Simulation summary

formula	space group	functional	formation energy referenced to the P63mc phases of CdS and HgS [meV per atom]
CdHgS2	Cm	Stillinger-Weber (force field)	0.035